{"compound": "protonolysis reaction RhCl(CO)2 + (CH3)2NNH2 → Rh(CH3N(CH3)NH)(CO)2 + HCl in the gas phase", "method": "r2SCAN-D4//ωB97X-D3(BJ)", "remark": "the same calculation in ωB97M-V missed its lab check on transition metals' reaction enthalpies", "enthalpy change from reactants to products at 298 K [kJ mol⁻¹]": -28.4}
{"compound": "gas-phase reaction InEt2(hmds) + HF → InEtF(hmds) + C2H6", "system": "hmds: bis(trimethylsilyl)amido", "method": "ωB97M(2)//PBE0-D3(BJ)", "remark": "not checked against measurements", "reaction enthalpy change, ΔH_rxn (298 K) [kJ mol⁻¹]": -108.7}
{"compound": "gas-phase reaction SeH(NEtMe) → Se + HNEtMe", "method": "ωB97M-V//PBE0-D3(BJ)", "remark": "not checked against measurements", "reaction enthalpy change, ΔH_rxn (298 K) [kJ mol⁻¹]": 119.2, "Gibbs free energy of reaction at 298 K and 1 bar [kJ mol⁻¹]": 80, "Gibbs free energy of reaction at 500 K and 1 bar [kJ mol⁻¹]": 54, "Gibbs free energy of reaction at 700 K and 1 bar [kJ mol⁻¹]": 28}
{"compound": "gas-phase reaction In(OiPr) → In(OH) + propene", "method": "ωB97M-V//PBE0-D3(BJ)", "remark": "not checked against measurements", "reaction enthalpy change, ΔH_rxn (298 K) [kJ mol⁻¹]": 56.1, "Gibbs free energy of reaction at 298 K and 1 bar [kJ mol⁻¹]": 8, "Gibbs free energy of reaction at 500 K and 1 bar [kJ mol⁻¹]": -26, "Gibbs free energy of reaction at 700 K and 1 bar [kJ mol⁻¹]": -61}
{"compound": "gas-phase reaction La(OiPr)3 → LaH(OiPr)2 + Me2CO", "method": "r2SCAN-D4//PBE0-D3(BJ)", "remark": "not checked against measurements", "reaction enthalpy change, ΔH_rxn (298 K) [kJ mol⁻¹]": 232.1}
{"compound": "the gas-phase reaction Al(acac)(CH3)2 → Al(CH3)2 + acac", "system": "acac: acetylacetonate", "method": "ωB97M-V//PBE0-D3(BJ)", "remark": "not checked against measurements", "molar enthalpy of reaction at 298 K [kJ mol⁻¹]": 582.3}
{"compound": "the gas-phase reaction Ti(CH3)2Cp2 → Ti(CH3)Cp2 + CH3", "method": "RPBE//PBE0-D3(BJ)", "molar enthalpy of reaction at 298 K [kJ mol⁻¹]": 146.7}
{"compound": "gas-phase reaction Zr(NMe2)4 + H2S → Zr(NMe2)3(SH) + HNMe2", "method": "CCSD(T)//PBE0-D3(BJ)", "remark": "not checked against measurements", "reaction enthalpy change, ΔH_rxn (298 K) [kJ mol⁻¹]": -44.7}
{"compound": "protonolysis reaction Al(CH3)2Cl + (CH3)2NNH2 → Al(CH3N(CH3)NH)(CH3)2 + HCl in the gas phase", "method": "r2SCAN-D4//ωB97X-D3(BJ)", "enthalpy change from reactants to products at 298 K [kJ mol⁻¹]": 65.3}
{"compound": "vapor-phase ligand metathesis of SiH3N(CH3)2 with AlCl3 giving SiH2ClN(CH3)2 and AlHCl2", "method": "PBE0-D3(BJ)//ωB97X-D3(BJ)", "remark": "not checked against measurements", "enthalpy change from reactants to products at 298 K [kJ mol⁻¹]": 30.3}
{"compound": "gas-phase reaction MoOF4 + SiF(OH)(OSiH3)2 → Mo(OSiF(OSiH3)2)(OH)F4", "system": "second reactant: a molecular model of a silanol beside a fluoride; surface modeled: silica", "method": "r2SCAN-D4//ωB97X-D3(BJ)", "remark": "not checked against measurements", "enthalpy change from reactants to products at 298 K [kJ mol⁻¹]": -0.6}
{"compound": "gas-phase reaction CH3CH(CH3)NCCHNC(CH3)CH3 → CH3C(CH3)NCHCNH + CH3CHCH2", "method": "CCSD(T)//PBE0-D3(BJ)", "remark": "not checked against measurements", "molar enthalpy of reaction at 298 K [kJ mol⁻¹]": 86.6}
{"compound": "gas-phase reaction Zn(iBu)2 → ZnH(iBu) + Me2C=CH2", "method": "ωB97M(2)//PBE0-D3(BJ)", "remark": "not checked against measurements", "reaction enthalpy change, ΔH_rxn (298 K) [kJ mol⁻¹]": 94.6}
{"compound": "vapor-phase ligand metathesis of GeCl4 with SiH3N(CH3)2 giving GeCl3N(CH3)2 and SiH3Cl", "method": "ωB97M-V//ωB97X-D3(BJ)", "remark": "not checked against measurements", "enthalpy change from reactants to products at 298 K [kJ mol⁻¹]": -11.5, "reaction free energy ΔG at 100 °C and 1 bar [kJ mol⁻¹]": -11.6, "reaction free energy ΔG at 200 °C and 1 bar [kJ mol⁻¹]": -11.1, "reaction free energy ΔG at 300 °C and 1 bar [kJ mol⁻¹]": -10.7, "reaction free energy ΔG at 400 °C and 1 bar [kJ mol⁻¹]": -10.1}
{"compound": "vapor-phase ligand metathesis of WF6 with BH3 giving WHF5 and BH2F", "method": "CCSD(T)//ωB97X-D3(BJ)", "remark": "not checked against measurements", "enthalpy change from reactants to products at 298 K [kJ mol⁻¹]": 19.3}
{"compound": "gas-phase abstraction reaction of H atoms with MoF5 to give MoF4 and HF", "method": "r2SCAN-D4//ωB97X-D3(BJ)", "remark": "the same calculation in ωB97M-V missed its lab check on transition metals' reaction enthalpies", "enthalpy change from reactants to products at 298 K [kJ mol⁻¹]": -127.6}